Simulation summary

Crystal  Space group  Case  Theory  Remark  Result
the reaction OH* → H* + O* on Al/Ru-terminated RuAl(110)  -  -  rev-vdW-DF2  -  O-H distance in the transition state (breaking bond) 1.39 Å; magnitude of the transition state's imaginary frequency (rigid slab) 1194 cm-1; net Bader charge on the adsorbate in the transition state -1.17 e; zero-point correction to the forward barrier -0.15 eV
reactant complex of the gas-phase oxidative addition Cu(acac) + HI → CuH(acac)I  -  singlet; acac: acetylacetonate  ωB97X-D3(BJ)  -  entropy at 298 K and 1 bar relative to the separated reactants -122.2 J/(mol K); total Hirshfeld charge on the first reactant's atoms -0.17 e
aqueous-phase B–O hydrolysis of the borosilicate glass model B(OH)2–OSi(OH)3 with H3O⁺ as the acid  -  6 additional explicit waters, etchant concentration 1 mol/L, associative mechanism, alternative to the lowest-energy path located  r²SCAN-D4/SMD//B3LYP-D4  this method missed its lab check; probably too high, as the hydronium must stay beside the bond  Gibbs energy barrier at 25 °C (largest rise from the reactants or any minimum reached first) 44.9 kJ/mol
wurtzite GaN  P63mc  In on Ga's site next to Li on Ga's site, charge -2  DFT-r2SCAN  such values missed their lab check, which had only other elements  initial-state Ga 2p binding-energy shift from the perfect crystal (mean over 4 atoms 2.8 Å from the defect's centre) -0.98 eV; initial-state Ga 2p binding-energy shift from the perfect crystal (mean over 2 atoms 3.5 Å from the defect's centre) -0.93 eV; initial-state Ga 2p binding-energy shift from the perfect crystal (one atom 3.9 Å from the defect's centre) -0.94 eV; initial-state Ga 2p binding-energy shift from the perfect crystal (mean over 2 atoms 4.1 Å from the defect's centre) -0.91 eV; initial-state Ga 2p binding-energy shift from the perfect crystal (mean over 2 atoms 4.5 Å from the defect's centre) -0.93 eV
monoclinic HfO2  -  Sc_{Hf}-Sc_{Hf} complex, charge -1, spin 1/2, about C1 symmetry, nucleus: O with 3 Hf at 2.04 to 2.18 Å, 2.71 Å from the atom with the most spin  r²SCAN on HSE06 geometries  this charge is never the stable one; in a test radical the isotropic part was over 25% off the all-electron value  isotropic ¹⁷O hyperfine coupling a -13.6 MHz; axial ¹⁷O hyperfine coupling b (A∥ = a + 2b) -10.7 MHz
reaction Ni(CH2CHCH2)(Cp)* → Ni(CH2CHCH2)* + (Cp)* on Al-terminated NiAl(100)  -  -  rev-vdW-DF2  this method missed its lab check  activation barrier from the adsorbed reactant 0.18 eV; energy of the transition state relative to the gas-phase reactant -3.51 eV
Mo2N  I4_1/amd  freestanding 1.19-nm-thick (001)-oriented thin film, 18-layer slab  RPBE on rescaled r²SCAN geometries  -  density of states at the Fermi level 0.632 states/(eV atom)
aqueous [Ca(HSO4)(H2O)7]⁺  -  square antiprismatic, singlet, ligand bound by 1 sulfuryl O, protonated at sulfuryl O; ligand, in any protonation state: sulfate  ωB97M-V/SMD//B3LYP-D4 with no outer waters  -  HOMO energy -10.555 eV; LUMO energy (may be a diffuse state) 0.342 eV; continuum solvation energy -498.0 kJ/mol; dipole moment (about the center of mass) 29.20 D